DFT results

[MACE-MPA-0 (machine-learned potential)] In3GaAs4 (indium gallium arsenide) (Pm), Sn_As defect (site 4 of 4), 1-in-16 replacement: substitutional energy = 0.92 eV
[SevenNet-0 (machine-learned potential)] Mg2CuGaS4 (magnesium copper gallium sulfide) (I-42m), Se_S defect, 1-in-16 replacement: substitutional energy = 0.32 eV
[PBEsol] Ta3B4 (tantalum boride) (Immm), Cl_B defect (9-fold site), 1-in-20 replacement: substitutional energy = 5.96 eV
[r2SCAN+D3(BJ)] Ba3VO5 (I4/mcm), La substituting for Ba (10-fold site), 1 in 12: substitutional energy = 0.33 eV
[TM] Sc5Te3 (P-31m), In substituting for Sc (5-fold site), 1 in 30 (remark: doubtful: it includes the strain energy of another functional's geometry): substitutional energy = 1.24 eV
[TM] AgAlTe2 (I-42d), W substituting for Ag, 1 in 8 (remark: doubtful: it includes the strain energy of another functional's geometry): substitutional energy = 5.02 eV
[PET-OMat-S (machine-learned potential)] Sc5Si3 (scandium silicide) (P63/mcm), In_Si defect, 1-in-12 replacement: substitutional energy = 1.33 eV
[PET-OMat-S (machine-learned potential)] Ag3NO3Se (R3c), Be_N defect, 1-in-4 replacement: substitutional energy = -0.57 eV
[PET-MAD-S 1.6 (machine-learned potential)] chalcopyrite ZnSnP2 (I-42d), N substituting for P, 1 in 16: substitutional energy = 1.21 eV
[PBEsol] Mg2Pb4S3Se3 (P1), Cl_S defect (site 2 of 3), 1-in-6 replacement: substitutional energy = -0.06 eV
[PBEsol] MoMnFeAl (P4mm), V substituting for Mn, 1 in 8: substitutional energy = 0.55 eV
[SG4] Mo3B2 (P4/mbm), Li substituting for Mo (12-fold site), 1 in 18 (remark: doubtful): substitutional energy = 0.06 eV
[rev-vdW-DF2] Hf8C3N4 (C2/m), Ge_C defect (site 1 of 2), 1-in-6 replacement (remark: doubtful: it includes the strain energy of another functional's geometry): substitutional energy = 4.69 eV
[PET-OMat-S (machine-learned potential)] wurtzite-derived magnesium germanium nitride, Cd_Ge defect, 1-in-8 replacement: substitutional energy = 5.10 eV
[r²SCAN] NbMoS2Se2 (Pm), P_Se defect (site 4 of 4), 1-in-8 replacement (remark: doubtful: it includes the strain energy of another functional's geometry): substitutional energy = 1.59 eV
[r2SCAN+D4] BaZn6Si2 (barium zinc silicide) (P4/mmm), Ag_Zn defect (12-fold site), 1-in-24 replacement: substitutional energy = -0.38 eV
[PBEsol] Ga3Al4As2Sb5 (P1), Sn_Al defect (site 3 of 4), 1-in-8 replacement (remark: doubtful): substitutional energy = 0.92 eV
[r²SCAN] MgTa2O6 (magnesium ditantalate) (P42/mnm), Pt_Mg defect, 1-in-4 replacement: substitutional energy = 7.32 eV
[HSE06] MgMoN2 (P63/mmc), As substituting for Mg, 1 in 8: substitutional energy = 6.88 eV
[HSE06] Al4PAs3 (P3m1), Si_As defect (site 2 of 3), 1-in-12 replacement: substitutional energy = 2.56 eV
[SevenNet-l3i5 (machine-learned potential)] Mn2TiSe4 (manganese titanium selenide) (P1), I_Se defect (next to 3 Mn and 1 Ti), 1-in-20 replacement: substitutional energy = 0.65 eV
[r2SCAN+D3(BJ)] TiSn3S8 (titanium tin sulfide) (P3m1), Sb_S defect (site 7 of 8), 1-in-24 replacement: substitutional energy = 2.45 eV
[PBEsol] cubic strontium titanium trioxide, C_O defect, 1-in-24 replacement: substitutional energy = 8.86 eV
[LDA] intermetallic Co2Al5 (P63/mmc), Ru_Co defect (12-fold site), 1-in-8 replacement (remark: doubtful: it includes the strain energy of another functional's geometry): substitutional energy = -0.20 eV